Simulation summary

crystal  system  functional  remark  optical (vertical) transition level ε_opt(0→+1) with respect to the valence band maximum of amorphous InGaZn4O7 [eV]  reorganization energy in the final charge state, q = 0 → +1 [eV]  total mass-weighted displacement, +1/0 [amu^½ Å]
oxygen vacancy (V_O) close to the interface between amorphous HfO2 and amorphous InGaZn4O7  layer: amorphous HfO2, distance from interface 1: 0.2 Å, bonded atoms: 2 Hf + 1 Zn  HSE06  one site in one model; one charge is only metastable; includes a wider rearrangement of the stack; not converged with the cell's size; this method missed its lab check; includes rebonding  1.33  2.46  21.5
oxygen vacancy (V_O) close to the interface between amorphous Al2O3 and amorphous InGaZn4O7  5.1 Å from interface 2 in a-Al2O3, coordinated by 3 Al  HSE06  one site in one model; one charge is only metastable; this method missed its lab check; includes rebonding  1.50  1.95  4.6